Simulation summary

When the junction between Zn0.625Cd0.375S0.5625Se0.4375 and AlAs1−xPx (x = 0.3125) grown on GaAs0.75P0.25(110) is calculated with HSE06 + spin-orbit coupling (remark: this method failed a lab check: barrier for electrons), the conduction band offset Ec(AlAs0.6875P0.3125) − Ec(Zn0.625Cd0.375S0.5625Se0.4375) is 0.327 eV. When the junction between In0.8125Al0.1875As0.5P0.5 and HgxZn1−xSe (x = 0.4375) grown on MgSe(110) is calculated with HSE06 + spin-orbit coupling (remark: this method failed a lab check: barrier for electrons), the conduction band offset Ec(Hg0.4375Zn0.5625Se) − Ec(In0.8125Al0.1875As0.5P0.5) is -0.513 eV. When Na0.5Ag0.5NbO3/NaTa0.75Nb0.25O3 on SrTiO3(001) is calculated with a dielectric-dependent hybrid + spin-orbit coupling (remark: this method failed a lab check: barrier for electrons), the conduction band offset Ec(NaTa0.75Nb0.25O3) − Ec(Na0.5Ag0.5NbO3) is 0.590 eV. When the junction between Si1−xGex (x = 0.71875) and Si grown on Si0.75Ge0.25(110) is calculated with HSE06 + spin-orbit coupling, the conduction band offset Ec(Si) − Ec(Si0.28125Ge0.71875) is -0.284 eV, the valence band offset Ev(Si0.28125Ge0.71875) − Ev(Si) is 0.652 eV, the calculated band gap of Si0.28125Ge0.71875 is 0.685 eV and the calculated band gap of Si is 1.05 eV. We ran HSE06 + spin-orbit coupling on the junction between InxGa1−xSb (x = 0.5) and In0.375Al0.3125Ga0.3125Sb grown on In0.25Al0.75Sb(001) and found that its conduction band offset Ec(In0.375Al0.3125Ga0.3125Sb) − Ec(In0.5Ga0.5Sb) is 0.297 eV, its valence band offset Ev(In0.5Ga0.5Sb) − Ev(In0.375Al0.3125Ga0.3125Sb) is 0.171 eV, its calculated band gap of In0.5Ga0.5Sb is 0.271 eV and its calculated band gap of In0.375Al0.3125Ga0.3125Sb is 0.738 eV. When the junction between InxGa1−xP (x = 0.5) and InxGa1−xAs (x = 0.0625) grown on In0.25Al0.75As(001) is calculated with HSE06 + spin-orbit coupling, the conduction band offset Ec(In0.0625Ga0.9375As) − Ec(In0.5Ga0.5P) is -0.310 eV, the valence band offset Ev(In0.5Ga0.5P) − Ev(In0.0625Ga0.9375As) is -0.423 eV, the calculated band gap of In0.5Ga0.5P is 1.68 eV and the calculated band gap of In0.0625Ga0.9375As is 0.945 eV. We ran HSE06 + spin-orbit coupling on the junction between In0.6875Al0.3125As0.5P0.5 and InxAl1−xAs (x = 0.4375) grown on InP(001) and found that its conduction band offset Ec(In0.4375Al0.5625As) − Ec(In0.6875Al0.3125As0.5P0.5) is 0.124 eV, its valence band offset Ev(In0.6875Al0.3125As0.5P0.5) − Ev(In0.4375Al0.5625As) is -0.0490 eV, its calculated band gap of In0.6875Al0.3125As0.5P0.5 is 1.45 eV and its calculated band gap of In0.4375Al0.5625As is 1.53 eV. When the junction between Si1−xGex (x = 0.09375) and Si1−xGex (x = 0.28125) grown on Si(001) is calculated with HSE06 + spin-orbit coupling, the conduction band offset Ec(Si0.71875Ge0.28125) − Ec(Si0.90625Ge0.09375) is 0.0643 eV, the valence band offset Ev(Si0.90625Ge0.09375) − Ev(Si0.71875Ge0.28125) is -0.196 eV, the calculated band gap of Si0.90625Ge0.09375 is 1.05 eV and the calculated band gap of Si0.71875Ge0.28125 is 0.915 eV. We ran HSE06 + spin-orbit coupling on the junction between InAs1−xPx (x = 0.0625) and In0.875Ga0.125As0.3125P0.6875 grown on InP(001) and found that its conduction band offset Ec(In0.875Ga0.125As0.3125P0.6875) − Ec(InAs0.9375P0.0625) is 0.295 eV, its valence band offset Ev(InAs0.9375P0.0625) − Ev(In0.875Ga0.125As0.3125P0.6875) is 0.382 eV, its calculated band gap of InAs0.9375P0.0625 is 0.388 eV and its calculated band gap of In0.875Ga0.125As0.3125P0.6875 is 1.06 eV. We ran HSE06 + spin-orbit coupling on the junction between GaAs1−xPx (x = 0.8125) and GaAs grown on GaAs(001) and found that its conduction band offset Ec(GaAs) − Ec(GaAs0.1875P0.8125) is -0.114 eV, its valence band offset Ev(GaAs0.1875P0.8125) − Ev(GaAs) is -0.215 eV, its calculated band gap of GaAs0.1875P0.8125 is 1.63 eV and its calculated band gap of GaAs is 1.30 eV. We ran HSE06 + spin-orbit coupling on In0.3125Al0.6875P/Al0.8125Ga0.1875As0.75P0.25 on Al0.75Ga0.25As(001) and found that its conduction band offset Ec(Al0.8125Ga0.1875As0.75P0.25) − Ec(In0.3125Al0.6875P) is 0.113 eV, its valence band offset Ev(In0.3125Al0.6875P) − Ev(Al0.8125Ga0.1875As0.75P0.25) is -0.264 eV, its calculated band gap of In0.3125Al0.6875P is 2.07 eV and its calculated band gap of Al0.8125Ga0.1875As0.75P0.25 is 1.92 eV. When the junction between In0.1875Al0.1875Ga0.625As0.5Sb0.5 and In0.5Al0.5As0.75Sb0.25 grown on In0.5Al0.5As0.75Sb0.25(001) is calculated with HSE06 + spin-orbit coupling, the conduction band offset Ec(In0.5Al0.5As0.75Sb0.25) − Ec(In0.1875Al0.1875Ga0.625As0.5Sb0.5) is 0.00264 eV, the valence band offset Ev(In0.1875Al0.1875Ga0.625As0.5Sb0.5) − Ev(In0.5Al0.5As0.75Sb0.25) is 0.299 eV, the calculated band gap of In0.1875Al0.1875Ga0.625As0.5Sb0.5 is 0.787 eV and the calculated band gap of In0.5Al0.5As0.75Sb0.25 is 1.09 eV. We ran HSE06 + spin-orbit coupling on AlSb/Al0.4375Ga0.5625Sb on Al0.1875Ga0.8125Sb(001) and found that its conduction band offset Ec(Al0.4375Ga0.5625Sb) − Ec(AlSb) is -0.0975 eV, its valence band offset Ev(AlSb) − Ev(Al0.4375Ga0.5625Sb) is -0.253 eV, its calculated band gap of AlSb is 1.47 eV and its calculated band gap of Al0.4375Ga0.5625Sb is 1.12 eV. When the junction between InxGa1−xAs (x = 0.125) and InxAl1−xAs (x = 0.375) grown on GaAs(001) is calculated with HSE06 + spin-orbit coupling, the conduction band offset Ec(In0.375Al0.625As) − Ec(In0.125Ga0.875As) is 0.365 eV, the valence band offset Ev(In0.125Ga0.875As) − Ev(In0.375Al0.625As) is 0.261 eV, the calculated band gap of In0.125Ga0.875As is 1.09 eV and the calculated band gap of In0.375Al0.625As is 1.72 eV. We ran a dielectric-dependent hybrid + spin-orbit coupling on the junction between PbHfO3 and SrHfO3 grown on Sr0.5Pb0.5HfO3(001) (remark: this method failed a lab check: barrier for electrons) and found that its conduction band offset Ec(SrHfO3) − Ec(PbHfO3) is 1.62 eV. When Si0.09375Ge0.90625/Hg0.3125Zn0.6875S on Ge(110) is calculated with HSE06 + spin-orbit coupling (remark: this method failed a lab check: barrier for electrons), the conduction band offset Ec(Hg0.3125Zn0.6875S) − Ec(Si0.09375Ge0.90625) is -0.434 eV. When In0.5Al0.5As/InAs on InP(001) is calculated with HSE06 + spin-orbit coupling, the conduction band offset Ec(InAs) − Ec(In0.5Al0.5As) is -0.693 eV, the valence band offset Ev(In0.5Al0.5As) − Ev(InAs) is -0.418 eV, the calculated band gap of In0.5Al0.5As is 1.43 eV and the calculated band gap of InAs is 0.319 eV. When β-Al0.75In0.25GaO3/β-AlIn0.5Ga0.5O3 on β-Al0.75In0.25GaO3(010) is calculated with a dielectric-dependent hybrid + spin-orbit coupling, the conduction band offset Ec(β-AlIn0.5Ga0.5O3) − Ec(β-Al0.75In0.25GaO3) is -0.476 eV, the calculated band gap of β-Al0.75In0.25GaO3 is 5.55 eV and the calculated band gap of β-AlIn0.5Ga0.5O3 is 5.16 eV. We ran HSE06 + spin-orbit coupling on the junction between AlAs and Ge grown on Cd0.625Mg0.375S(110) (remark: this method failed a lab check: barrier for electrons) and found that its conduction band offset Ec(Ge) − Ec(AlAs) is -0.409 eV. As measured, the interface of Ge with AlAs has a conduction band offset of 0.55 eV (AlAs's edge is the higher, 300 K). We ran a dielectric-dependent hybrid + spin-orbit coupling on Ba0.5Ca0.5Zr0.75Ge0.25O3/BiAl0.25Sc0.75O3 on AgNbO3(001) (remark: this method failed a lab check: barrier for electrons) and found that its conduction band offset Ec(BiAl0.25Sc0.75O3) − Ec(Ba0.5Ca0.5Zr0.75Ge0.25O3) is -0.835 eV. We ran HSE06 + spin-orbit coupling on InAs/InP on InAs(001) and found that its conduction band offset Ec(InP) − Ec(InAs) is 0.476 eV, its valence band offset Ev(InAs) − Ev(InP) is 0.233 eV, its calculated band gap of InAs is 0.300 eV and its calculated band gap of InP is 1.01 eV. Experiment gives the interface of InP with InAs a conduction band offset of 0.5 eV (InP's edge is the higher). When the junction between AlAs and GaAs grown on AlAs(110) is calculated with HSE06 + spin-orbit coupling, the conduction band offset Ec(GaAs) − Ec(AlAs) is -0.126 eV, the valence band offset Ev(AlAs) − Ev(GaAs) is -0.600 eV, the calculated band gap of AlAs is 1.99 eV and the calculated band gap of GaAs is 1.27 eV. Experimentally, the interface of AlAs with GaAs has a valence band offset of 0.4 eV (GaAs's edge is the higher, XPS). Experimentally, the interface of GaAs with AlAs has a conduction band offset of 0.29 eV (AlAs's edge is the higher, 300 K). When AlAs0.125Sb0.875/Al0.0625Ga0.9375Sb on Al0.0625Ga0.9375Sb(001) is calculated with HSE06 + spin-orbit coupling, the conduction band offset Ec(Al0.0625Ga0.9375Sb) − Ec(AlAs0.125Sb0.875) is -0.391 eV, the valence band offset Ev(AlAs0.125Sb0.875) − Ev(Al0.0625Ga0.9375Sb) is -0.475 eV, the calculated band gap of AlAs0.125Sb0.875 is 1.50 eV and the calculated band gap of Al0.0625Ga0.9375Sb is 0.637 eV. When the junction between InAs1−xPx (x = 0.75) and In0.6875Al0.3125As0.3125P0.6875 grown on InAs0.25P0.75(001) is calculated with HSE06 + spin-orbit coupling, the conduction band offset Ec(In0.6875Al0.3125As0.3125P0.6875) − Ec(InAs0.25P0.75) is 0.376 eV, the valence band offset Ev(InAs0.25P0.75) − Ev(In0.6875Al0.3125As0.3125P0.6875) is 0.0376 eV, the calculated band gap of InAs0.25P0.75 is 1.08 eV and the calculated band gap of In0.6875Al0.3125As0.3125P0.6875 is 1.50 eV.